Computed values

r²SCAN run on RhNi4CuAl6 in Amm2 finished: density of states within about 0.4 eV of the Fermi energy = 0.376 states/eV per atom
optB88-vdW run on Zr3O in P6322, Ni substituting for Zr, 1 in 18 finished: density of states within about 0.4 eV of the Fermi energy = 0.746 states/eV per atom
HSE run on Ti3VC3 in Cmcm finished: density of states within about 0.4 eV of the Fermi energy = 0.332 states/eV per atom
r2SCAN+rVV10 run on HfNbSeTe3 in Pm, neutral Nb-on-Te antisite defect (site 2 of 3), 24-atom cell finished: density of states within about 0.4 eV of the Fermi energy = 0.433 states/eV per atom
HSE run on TbNi4Au in F-43m, neutral Tb vacancy defect, 24-atom cell finished: density of states within about 0.4 eV of the Fermi energy = 0.461 states/eV per atom, spin polarization ratio near the Fermi energy = -65.46 %, total spin moment ms of the cell = 26.88 μB, largest atomic spin magnetic moment = 5.920 μB
optB88-vdW run on HfZr4TiN6 in P3m1 finished: density of states within about 0.4 eV of the Fermi energy = 0.356 states/eV per atom
optPBE-vdW run on WCo3Ni4 in I4/mmm, neutral H in an interstitial position, 32-atom cell finished: density of states within about 0.4 eV of the Fermi energy = 1.103 states/eV per atom, spin polarization ratio near the Fermi energy = -34.56 %, total spin moment ms of the cell = 17.07 μB, largest atomic spin magnetic moment = 1.692 μB
rev-vdW-DF2 run on Hf3ZrBi2P2 in P3m1 finished: density of states within about 0.4 eV of the Fermi energy = 0.319 states/eV per atom